Compound & Space group & System & Functional & Remark & Result \\
\hline
PtNi2Ag3O6 & C2/m & - & PBEsol+DMFT & - & maximum long-time d-shell magnetic moment in the paramagnetic phase 1.732 μB; largest instantaneous d-shell magnetic moment 1.825 μB \\
tetragonal Ti$_{2}$TaNbCo$_{12}$ & P4/mmm, #123 & neutral missing titanium atom, 32-atom supercell & PBEsol+DMFT & - & maximum long-time d-shell magnetic moment in the paramagnetic phase 0.473 μB; largest instantaneous d-shell magnetic moment 1.736 μB \\
Fe5Al8 & I-43m & Ag substituting for Fe (13-fold site), 1 in 10 & PBEsol+DMFT & - & maximum long-time d-shell magnetic moment in the paramagnetic phase 1.356 μB; largest instantaneous d-shell magnetic moment 2.080 μB \\
cubic Mo$_{3}$Co$_{2}$N & P4$_{1}$32, #213 & - & PBEsol+DMFT & - & maximum long-time d-shell magnetic moment in the paramagnetic phase 0.523 μB; largest instantaneous d-shell magnetic moment 1.754 μB \\
orthorhombic YMnAlS$_{4}$ & Imma, #74 & neutral yttrium on the manganese site, 28-atom supercell & PBEsol+DMFT & not the ground state & maximum long-time d-shell magnetic moment in the paramagnetic phase 4.481 μB; largest instantaneous d-shell magnetic moment 4.527 μB \\
monoclinic MnSn$_{2}$O$_{2}$Cl$_{2}$ & C2/m, #12 & atomically thin sheet, 1L & PBEsol+DMFT & not the ground state & maximum long-time d-shell magnetic moment in the paramagnetic phase 4.837 μB; largest instantaneous d-shell magnetic moment 4.854 μB \\
γ-CuTi-type TiAg & - & tungsten substitutional on titanium, substituted fraction x = 1/16 & PBEsol+DMFT & - & maximum long-time d-shell magnetic moment in the paramagnetic phase 0.191 μB; largest instantaneous d-shell magnetic moment 1.677 μB \\
tetragonal Rh$_{3}$Ni & I4/mmm, #139 & (100) surface plane, film thickness 3.7 Å & PBEsol+DMFT & - & maximum long-time d-shell magnetic moment in the paramagnetic phase 0.359 μB; largest instantaneous d-shell magnetic moment 1.319 μB; ratio of the quasiparticle effective mass to the band mass 1.582 \\
rhombohedral Ta$_{2}$Mn$_{3}$Ge & R$\bar{3}$m, #166 & titanium substitutional on tantalum, substituted fraction x = 1/8 & PBEsol+DMFT & - & maximum long-time d-shell magnetic moment in the paramagnetic phase 1.188 μB; largest instantaneous d-shell magnetic moment 2.304 μB \\
tetragonal TiV$_{2}$N & P4/nmm, #129 & (100) surface plane, film thickness 4.5 Å & PBEsol+DMFT & - & maximum long-time d-shell magnetic moment in the paramagnetic phase 0.573 μB; largest instantaneous d-shell magnetic moment 2.042 μB; ratio of the quasiparticle effective mass to the band mass 1.423 \\
MnGaGe & P4/nmm & Sb substituting for Ge, 1 in 8 & PBEsol+DMFT & - & maximum long-time d-shell magnetic moment in the paramagnetic phase 2.600 μB; largest instantaneous d-shell magnetic moment 3.022 μB \\
cubic ScTiIrCo & F$\bar{4}$3m, #216 & neutral missing iridium atom, 32-atom supercell & PBEsol+DMFT & - & maximum long-time d-shell magnetic moment in the paramagnetic phase 0.681 μB; largest instantaneous d-shell magnetic moment 1.611 μB \\
orthorhombic MnBiO$_{4}$ & Cmmm, #65 & - & PBEsol+DMFT & - & maximum long-time d-shell magnetic moment in the paramagnetic phase 3.374 μB; largest instantaneous d-shell magnetic moment 3.551 μB \\
cubic manganese aluminum (MnAl) & Pm$\bar{3}$m, #221 & - & PBEsol+DMFT & - & maximum long-time d-shell magnetic moment in the paramagnetic phase 2.485 μB; largest instantaneous d-shell magnetic moment 2.914 μB \\
monoclinic CuSO$_{3}$ & C2/m, #12 & - & PBEsol+DMFT & - & maximum long-time d-shell magnetic moment in the paramagnetic phase 0.866 μB; largest instantaneous d-shell magnetic moment 0.946 μB \\
monoclinic TaMo$_{3}$Ge$_{4}$Si$_{4}$ & Pm, #6 & gallium substitutional on silicon (next to 3 Ge, 3 Mo, 2 Si and 1 Ta), doped with 25% gallium & PBEsol+DMFT & - & maximum long-time d-shell magnetic moment in the paramagnetic phase 0.110 μB; largest instantaneous d-shell magnetic moment 1.741 μB \\
monoclinic GeCu$_{2}$O$_{4}$ & C2/c, #15 & zinc substitutional on germanium, substituted fraction x = 1/4 & PBEsol+DMFT & - & maximum long-time d-shell magnetic moment in the paramagnetic phase 0.609 μB; largest instantaneous d-shell magnetic moment 0.910 μB \\
tetragonal TiFe$_{3}$Al$_{2}$ & P4/mmm, #123 & neutral missing aluminum atom, 24-atom supercell & PBEsol+DMFT & - & maximum long-time d-shell magnetic moment in the paramagnetic phase 1.241 μB; largest instantaneous d-shell magnetic moment 2.041 μB \\
rhombohedral Ti$_{2}$V$_{2}$W$_{3}$ & R$\bar{3}$m, #166 & (10$\bar{1}$1) surface plane, film thickness 7.5 Å & PBEsol+DMFT & - & maximum long-time d-shell magnetic moment in the paramagnetic phase 1.570 μB; largest instantaneous d-shell magnetic moment 2.408 μB \\
hexagonal TiTa$_{2}$AlC$_{2}$ & P6$_{3}$/mmc, #194 & - & PBEsol+DMFT & - & maximum long-time d-shell magnetic moment in the paramagnetic phase 0.072 μB; largest instantaneous d-shell magnetic moment 1.521 μB \\
tetragonal CoNi$_{5}$ & P4/mmm, #123 & - & PBEsol+DMFT & - & maximum long-time d-shell magnetic moment in the paramagnetic phase 1.103 μB; largest instantaneous d-shell magnetic moment 1.703 μB; ratio of the quasiparticle effective mass to the band mass 2.336 \\
monoclinic Fe$_{3}$Co$_{2}$Ni$_{5}$ & P2/m, #10 & - & PBEsol+DMFT & - & maximum long-time d-shell magnetic moment in the paramagnetic phase 2.163 μB; largest instantaneous d-shell magnetic moment 2.548 μB \\
Fe2NiB & Pnma & - & PBEsol+DMFT & - & maximum long-time d-shell magnetic moment in the paramagnetic phase 1.011 μB; largest instantaneous d-shell magnetic moment 2.005 μB; ratio of the quasiparticle effective mass to the band mass 2.228 \\
hexagonal MnCuGa & P$\bar{6}$m2, #187 & (11$\bar{2}$0) surface plane, film thickness 4.1 Å & PBEsol+DMFT & - & maximum long-time d-shell magnetic moment in the paramagnetic phase 3.502 μB; largest instantaneous d-shell magnetic moment 3.647 μB \\